First-principles data

Formula, Symmetry, Theory, Result
Sn2In3Sr3, Cmcm, r2SCAN meta-GGA, absorption of a small sphere in water (400 to 700 nm) 13 μm²/μm³; absorption of a small sphere in water (700 to 1350 nm) 4.9 μm²/μm³
Ca3Cu4Ga2, C2/m, r2SCAN meta-GGA, shear modulus 28.7 GPa; Young's modulus 74.3 GPa; Poisson ratio 0.30; density 4.80 g/cm³; hydrostatic bulk modulus 59.4 GPa; universal anisotropy index 1.8